First-principles data

Task: estimate the MEAM (force field) result for the Al(11-20) surface (space group R-3m, no. 166) (11.4 Å thick).
Answer: surface energy 0.87 J/m²
In the lab, Al (fcc, Fm-3m) shows a mean surface energy of 1.14 J/m².

Task: estimate the PET-OMat-S (machine-learned potential) result for IrNiCuAl (space group F-43m).
Answer: bulk modulus 195 GPa

Q: What does r2SCAN give for a (11-20)-oriented surface of barium osmium fluoride BaOsF6 (space group R-3, no. 148) (3.7 Å thick)?
A: The magnetic moment is 0.25 μB per atom.

Q: What does PBEsol give for a (100)-oriented surface of Mg3WRh4 intermetallic (space group I4/mmm, no. 139) (10.9 Å thick)?
A: The calculated band gap is 0.00 eV.

Task: estimate the HSEsol result for a (100)-oriented surface of NiAu5 intermetallic (space group C2/m, no. 12) (17.5 Å thick) (remark: doubtful: it includes the strain energy of another functional's geometry).
Answer: surface energy 1.26 J/m²

Task: estimate the r2SCAN result for P substituting for S (6-fold site) in Mg6ZrS8 (space group I4/mmm) (1 in 16) (remark: doubtful).
Answer: net spin moment of the cell 0.333 μB and largest spin moment on one atom 0.108 μB

Task: estimate the AM05 result for neutral V_Mg (7-fold site) in magnesium lanthanum silicide Mg6La2Si3 (space group P31m, no. 157) (66-atom supercell, referenced to the pure elements) (remark: doubtful: it includes the strain energy of another functional's geometry).
Answer: formation energy 1.61 eV

Task: estimate the HSE06+D3(BJ) result for 1T-TiS2.
Answer: calculated widest gap near the Fermi level 0.589 eV and calculated gap between filled and empty levels 0.589 eV
In experiments on TiS2 (P-3m1), the band gap is 0.2 eV (approximate, degenerate semiconductor).